Crystal & Space group & Theory & Remark & Pugh ratio (K/G) & Compressional wave velocity [km/s] & Shear sound velocity [km/s] & Average sound velocity [km/s] & Debye temperature θ$_D$ [K] & κ$_{min}$ [W m-1 K-1] \\
\hline
AuMgSrGe$_2$ & I$\bar{4}$m2, #119 & r2SCAN meta-GGA & metallic, and in good metals electrons carry most of the heat & 1.65 & 4.15 & 2.40 & 2.67 & 285 & 0.64 \\